First-principles data

Ti3O5 (Cmcm) by r2SCAN => hyperbolic bandwidth 0.22 eV, chroma C* 23, CIE L* 36, CIELAB a* 20, b* component in CIE L*a*b* color space -10, lowest plasma energy ħω_p over all polarisations 0.77 eV
Ca<sub>4</sub>LaIr (I4/m) by r2SCAN => hyperbolic bandwidth 0.00 eV, chroma C* 11, CIE L* 81, CIELAB a* 0.00, b* component in CIE L*a*b* color space 11, lowest plasma energy ħω_p over all polarisations 2.66 eV
PdIn (Pm-3m) by r2SCAN => hyperbolic bandwidth 0.00 eV, chroma C* 1, CIE L* 71, CIELAB a* 1, b* component in CIE L*a*b* color space 0.0, lowest plasma energy ħω_p over all polarisations 8.00 eV
Li3SnGe2 (I41/a) by r2SCAN => hyperbolic bandwidth 0.00 eV, chroma C* 1, CIE L* 76, CIELAB a* 1, b* component in CIE L*a*b* color space 0.0, lowest plasma energy ħω_p over all polarisations 1.49 eV